PBEsol on HSE06 geometries predicts that the Zr_Hf-C_O complex in orthorhombic HfO₂ [Pca2₁, #29] (charge +1, spin 1/2, on the O site with 4 Hf at a mean 2.18 Å, about C1 symmetry) (remark: the electron may be partly the host's own) has a total net spin on carbon atoms of 0.58 electrons, a total net spin on hafnium atoms of 0.12 electrons, a total net spin on oxygen atoms of 0.29 electrons and a total net spin on zirconium atoms of 0.00 electrons.